Compound & Symmetry & Case & Method & Remark & Result & observed \\
\hline
ordered Cs$_{0.5}$Rb$_{0.5}$BiS$_{2}$ & C2 & shear strain of +2.4% between the [100] and [010] directions & DFT (PBEsol) & - & lowest optical-branch frequency at the BZ center (negative for an imaginary mode) 33.70 cm-1 & - \\
ordered CoNiAs$_{0.25}$P$_{0.75}$ & I4mm & - & PET-OMAD-S (machine-learned potential) & - & lowest optical-branch frequency at the BZ center (negative for an imaginary mode) 50.53 cm-1 & - \\
tungsten aluminum carbide (W$_{2}$AlC) & P6$_{3}$/mmc & biaxial ε$_{∥}$ = -0.75%, (10$\bar{1}$0) plane & DFT (PBEsol) & - & lowest optical-branch frequency at the BZ center (negative for an imaginary mode) 57.23 cm-1 & - \\
CaCu$_{2}$Sn$_{2}$ intermetallic & C2/m & -1.5% axial strain in the [001] direction & hybrid DFT (HSE06) & - & lowest optical-branch frequency at the BZ center (negative for an imaginary mode) 95.86 cm-1 & - \\
KGaSiS4 & I-4 & - & DFT (LDA) & - & lowest optical-branch frequency at the BZ center (negative for an imaginary mode) 76.69 cm-1 & - \\
BaGeN$_{2}$ & P4/nmm & - & hybrid DFT (HSE06) & - & lowest optical-branch frequency at the BZ center (negative for an imaginary mode) 72.24 cm-1 & - \\
ordered Sn$_{0.5}$Ge$_{0.5}$ & P$\bar{3}$m1 & - & vdW-DF3-opt1 & - & lowest optical-branch frequency at the BZ center (negative for an imaginary mode) 34.25 cm-1 & - \\
TiCu$_{3}$ intermetallic & Fm$\bar{3}$m & with the lattice vectors of VCu$_{3}$ & DFT (PBEsol) & - & lowest optical-branch frequency at the BZ center (negative for an imaginary mode) 179.3 cm-1 & - \\
palladium indium germanide (Pd$_{3}$In$_{2}$Ge) & P6/mmm & - & DFT (PBEsol) & - & lowest optical-branch frequency at the BZ center (negative for an imaginary mode) -107.3 cm-1 & - \\
BaIrRhO6 & P312 & +0.5% uniaxial strain along [0001] & hybrid DFT (HSE06) & - & lowest optical-branch frequency at the BZ center (negative for an imaginary mode) 78.63 cm-1 & - \\
tungsten vanadium nitride (W$_{5}$VN$_{6}$) & P$\bar{6}$m2 & - & MACE-MPA-0 (machine-learned potential) & - & lowest optical-branch frequency at the BZ center (negative for an imaginary mode) 57.85 cm-1 & - \\
4H-Ge & - & +3.6% equibiaxial strain in (11$\bar{2}$0), other strain components zero & DFT (PBEsol) & - & lowest optical-branch frequency at the BZ center (negative for an imaginary mode) 47.80 cm-1 & - \\
Mo2S2SeTe & Cm & -2% biaxial strain in the (100) plane & rVV10 & - & lowest optical-branch frequency at the BZ center (negative for an imaginary mode) 107.6 cm-1 & - \\
Al$_{5}$N$_{2}$P$_{2}$Sb & R3m & - & DFT (PBEsol) & - & lowest optical-branch frequency at the BZ center (negative for an imaginary mode) 40.82 cm-1 & - \\
lithium cadmium gallium sulfide (LiCd$_{2}$GaS$_{4}$) & I$\bar{4}$2m & biaxial ε$_{∥}$ = +3%, (001) plane & PET-OMat-S (machine-learned potential) & - & lowest optical-branch frequency at the BZ center (negative for an imaginary mode) 63.65 cm-1 & - \\
lithium uranium oxide (Li$_{3}$UO$_{4}$) & I4/mmm & +2% axial strain in the [100] direction & DFT (r2SCAN) & doubtful & lowest optical-branch frequency at the BZ center (negative for an imaginary mode) 131.1 cm-1 & - \\
Zr$_{2}$SnS$_{2}$Se$_{4}$ & P3m1 & - & r²SCAN+D3(BJ) & - & lowest optical-branch frequency at the BZ center (negative for an imaginary mode) 20.46 cm-1 & - \\
Al$_{4}$NP$_{2}$As & Cm & - & MACE-MPA-0 (machine-learned potential) & - & lowest optical-branch frequency at the BZ center (negative for an imaginary mode) 90.61 cm-1 & - \\
yttrium vanadium oxide (YVO$_{4}$) & Cmcm & - & DFT (PBEsol) & - & lowest optical-branch frequency at the BZ center (negative for an imaginary mode) 70.08 cm-1; average electronic part of the relative permittivity 3.890; directionally averaged long-wavelength refractive index 1.972 & YVO4 (tetragonal, I41/amd): refractive index = 2.1 (single crystal, average index) \\
Li2ThGeSe4 & P2/m & - & DFT (r2SCAN) & - & lowest optical-branch frequency at the BZ center (negative for an imaginary mode) -78.47 cm-1; average electronic part of the relative permittivity 7.999; directionally averaged long-wavelength refractive index 2.828 & - \\
PdFeOTe & P4/nmm & - & DFT (r2SCAN) & doubtful: it relaxed to a cell whose proportions differ from the given one's by over 8% & lowest optical-branch frequency at the BZ center (negative for an imaginary mode) 41.20 cm-1 & - \\
HfSnS4 & C2/m & - & HSE06+D3(BJ) & - & lowest optical-branch frequency at the BZ center (negative for an imaginary mode) 47.16 cm-1 & - \\
CeCuOS & P4/nmm & - & MACE-MPA-0 (machine-learned potential) & - & lowest optical-branch frequency at the BZ center (negative for an imaginary mode) 64.85 cm-1 & - \\
HfSn3S8 & R-3m & - & DFT (r2SCAN) & - & lowest optical-branch frequency at the BZ center (negative for an imaginary mode) 40.47 cm-1; average lattice thermal conductivity at room temperature 3.841 W/m-K; 300 K lattice thermal conductivity (LTC) transverse to the c axis 3.431 W/m-K; c-axis lattice thermal conductivity at room temperature 4.660 W/m-K; κ$_{l}$,avg (300 K, no isotope scattering) 3.878 W/m-K & - \\
B20 RuGe & P2$_{1}$3 & +1% axial strain in the [110] direction & DFT (PBEsol) & - & lowest optical-branch frequency at the BZ center (negative for an imaginary mode) 116.0 cm-1 & - \\
Ag$_{2}$CdGeSe$_{3}$Te & Cm & biaxial ε$_{∥}$ = -0.8%, (010) plane & PET-OMat-S (machine-learned potential) & - & lowest optical-branch frequency at the BZ center (negative for an imaginary mode) 27.87 cm-1 & - \\
Y3Au2Ga & P4/mmm & +1.5% uniaxial strain along [100], other dimensions held & DFT (PBEsol) & - & lowest optical-branch frequency at the BZ center (negative for an imaginary mode) 45.48 cm-1 & - \\
zirconium tantalum nitride (Zr$_{3}$TaN) & Pm$\bar{3}$m & - & SG4 & - & lowest optical-branch frequency at the BZ center (negative for an imaginary mode) 132.7 cm-1 & - \\
γ-TiCu & P4/nmm & +2.4% equibiaxial strain in (100), other strain components zero & DFT (r2SCAN) & - & lowest optical-branch frequency at the BZ center (negative for an imaginary mode) 165.3 cm-1 & - \\
VFe$_{2}$Ni intermetallic & P4/mmm & under 2.5 GPa pressure & PET-OMat-S (machine-learned potential) & - & lowest optical-branch frequency at the BZ center (negative for an imaginary mode) 195.5 cm-1 & - \\
Ba$_{2}$PdLi intermetallic & R3m & with the lattice vectors of Ba$_{2}$NiLi & PET-OMat-S (machine-learned potential) & - & lowest optical-branch frequency at the BZ center (negative for an imaginary mode) 25.59 cm-1 & - \\
ordered Rb$_{2}$S$_{0.5}$Se$_{0.5}$ & P4/mmm & biaxial ε$_{∥}$ = -1%, (001) plane & vdW-DF-cx & - & lowest optical-branch frequency at the BZ center (negative for an imaginary mode) 44.34 cm-1 & - \\